Simulation summary

compound  symmetry  case  method  remark  result
PtNi3 (100) surface  I4/mmm  5.4 Å thick  optB88-vdW  doubtful: it includes the strain energy of another functional's geometry  surface energy 2.48 J m-2
YCoGa  P31m  point defect Hg_{Ga}, 1/9 substitution  r2SCAN  -  change in cell volume per atom 1.321 %